Simulation summary

Formula, Case, Functional, Remark, Result
α-cristobalite SiO2(101) with 4.9 single silanols per nm², "reaction O-H* + Hf(MeCp)2Me(OMe) → O-Hf(MeCp)2Me* + MeOH (Hf(MeCp)2Me(OMe) = methoxo(methyl)bis(methylcyclopentadienyl)hafnium), 1.63 nm² cell", r2SCAN+rVV10, -, dTS(H–O) of the bond formed in the reaction 1.31 Å; dTS(Hf–O) of the bond formed in the reaction 2.38 Å; dTS(O–H) of the bond cleaved in the reaction 1.11 Å; dTS(Hf–O) of the bond cleaved in the reaction 2.21 Å; minimum possible magnitude of the transition state's imaginary frequency 182 1/cm; ZPE correction to ETS (reference: separated reactants) 0.03 eV
wurtzite CoO(0001) with 5.7 bridging OH per nm² (a model of native cobalt oxide), "reaction C6H11O* + H* → C6H12O at a full inhibitor layer of 3-hexyne (bound by hexyne + H* → C6H11*; 2.8 per nm²), 1.40 nm² cell", r2SCAN+rVV10, the saddle may be that of another motion, dTS(H–O) of the bond formed in the reaction 0.97 Å; dTS(O–H) of the bond cleaved in the reaction 2.78 Å; dTS(C–Co) of the bond cleaved in the reaction 2.51 Å; dTS(O–Co) of the bond cleaved in the reaction 2.26 Å; minimum possible magnitude of the transition state's imaginary frequency 321 1/cm; Ea(with ZPE) − Ea(without ZPE) -0.03 eV